With DFT (PBEsol), we obtain for the CuPd₂Zr(001) surface (Pmmn, No. 59) (9.7 Å slab) a specific surface energy of 2.0 J m-2. With DFT (PBEsol), we obtain for RuPbO₃ (P2₁/m, No. 11) (remark: doubtful) a hole eff. mass (directional harmonic avg.) of 1.720 mₑ.